DFT results

compound  system  theory  remark  result
amorphous mixed oxide of indium, gallium and zinc in the atomic proportions 2:1:3  O atom (bonded to 1 Ga and 3 Zn at 1.85 to 2.06 Å), melt-quench model no. 3, without defects  r2SCAN with semicore states  such values missed their lab check; a learned potential made the glass  C_Q(¹⁷O) -2.88 MHz
amorphous gallium zinc oxide with an atomic Ga:Zn ratio of 1:5  O atom (bonded to 4 Zn at 1.92 to 2.07 Å), melt-quench model no. 6, without defects  LAK on r2SCAN geometries  such values missed their lab check; a learned potential made the glass  C_Q(¹⁷O) 2.65 MHz
amorphous indium zinc oxide with an atomic In:Zn ratio of 1:2  O atom (bonded to 1 In and 3 Zn; 3.62 Å from the defect) at an O vacancy holding one H (charge -1; as H on metal; the missing O was bonded to 2 In and 2 Zn; nearest metals In at 1.9 Å, Zn at 2.1 Å, Zn at 2.1 Å, In at 2.2 Å and Zn at 3.5 Å)  LAK on r2SCAN geometries  such values missed their lab check; a learned potential made the glass; it may ionize in a larger cell; metals trap two of the electrons, and in HSE06 such forms are almost never as stable as charge +1  C_Q(¹⁷O) 2.44 MHz
amorphous gallium zinc oxide with an atomic Ga:Zn ratio of 5:1  O atom (neighbours Ga at 1.91 Å (which has 4 O), Ga at 1.93 Å (4 O), Ga at 2.00 Å (4 O); 2.1 Å from the defect) at an O vacancy (charge +2; the missing O was bonded to 3 Ga; nearest metals Ga at 1.9 Å, Ga at 2.8 Å, Ga at 2.9 Å, Ga at 3.1 Å and Ga at 3.6 Å)  LAK on r2SCAN geometries  such values missed their lab check; a learned potential made the glass; includes a lasting rearrangement of the glass  C_Q(¹⁷O) 7.02 MHz; EFG asymmetry parameter η 0.22
amorphous Ga-Zn oxide (Ga:Zn = 1:1)  O atom (bonded to 1 Ga and 2 Zn at 1.85 to 2.02 Å), defect-free, quenched sample 5  r2SCAN with semicore states  such values missed their lab check; a learned potential made the glass  C_Q(¹⁷O) 2.79 MHz
amorphous In-Ga-Zn oxide (In:Ga:Zn = 3:2:1)  O atom (bonded to 2 In and 2 Ga; 2.44 Å from the defect) at interstitial H (charge -1; as H on metal; nearest metals Ga at 1.7 Å, Zn at 1.7 Å, Ga at 2.4 Å, In at 2.9 Å and In at 2.9 Å)  LAK on r2SCAN geometries  such values missed their lab check; a learned potential made the glass; usually not the lowest form at this charge; the sign means little, as η is near 1  C_Q(¹⁷O) 2.03 MHz
amorphous In-Ga oxide (In:Ga = 1:1)  O atom (bonded to 2 In and 1 Ga; 3.59 Å from the defect) at an O vacancy (charge +2; the missing O was bonded to 4 In; nearest metals In at 2.1 Å, In at 2.2 Å, In at 2.2 Å, In at 2.2 Å and Ga at 3.4 Å)  HSE06 on r2SCAN geometries  such values missed their lab check; a learned potential made the glass  C_Q(¹⁷O) 5.85 MHz
amorphous mixed oxide of indium, gallium and zinc in the atomic proportions 1:2:1  O atom (bonded to 1 In and 3 Zn at 1.92 to 2.18 Å), melt-quench model no. 7, without defects  LAK on r2SCAN geometries  such values missed their lab check; a learned potential made the glass  C_Q(¹⁷O) -2.36 MHz